cubic La3Sb5O12 (I-43m) | PBEsol, at the ground state's structure | predicted Ce³⁺ 5d level position below the host CBM 0.38 eV
PbSe (Cmcm) | optB86b-vdW | mass density 8.32 g/cm^3 | energy relative to competing phases 43 meV/atom [expt.: PbSe (Fm-3m): density = 8.1 g/cm³ (300 K)]
tetragonal barium mercury oxide (Ba5Hg3O) (P4/mmm) | r²SCAN+rVV10 | K0 27 GPa
monoclinic sodium titanium tantalum nitride (NaTi2Ta2N5) (C2/m), (101) facet | PBEsol | E_vac − EF 2.64 eV